DFT results

CsIn2NpCl6 (R3) / r2SCAN+rVV10 shifted to the HSE06 gap / RI (long-wavelength limit) 1.81 / high-frequency dielectric constant 3.29 / real part of the complex refractive index at 589 nm 1.86 / zero-frequency electronic birefringence Δn(0) 0.006 / refractive-index anisotropy at 589 nm 0.009 / Abbe value 27
K2Ce2MgSe6 (C2/m) / r2SCAN+rVV10 / cell volume per atom 30.8 A^3/atom
Ca2Au3Ga2 (C2/m) / r2SCAN / spectral width of the indefinite-permittivity range 0.00 eV / mean imaginary dielectric constant ε₂ due to interband transitions at wavelengths of 800 to 2500 nm 37
RbTlHfS3 (P21/m) / r2SCAN+rVV10 / cell volume per atom 25.9 A^3/atom
Ag2Ga2TeS3 (C2) / r2SCAN shifted to the HSE06 gap / calculated onset–gap separation (E_onset − E_gap) 0.14 eV / photon energy at which the direct absorption coefficient reaches 10 μm⁻¹ 3.12 eV / coefficient of direct absorption for 589 nm light 1.4 per μm / η_max of an ideal 0.5 μm thick solar cell (direct transitions only) 20.7 %
La2PtAg (P21/m) / r2SCAN / dNN(Ag–Ag) 2.92 Å / La–Pt nearest-neighbor distance 3.02 Å
NpTi2O6 (C2/m) / r2SCAN+U / n(O 2p) per atom summed over filled states 4.8 / O 2p-band center vs. VBM (occupied states) -3.39 eV
Ca3Ni4Sn4 (I-43m) / r2SCAN / g(EF) 0.61 per eV per atom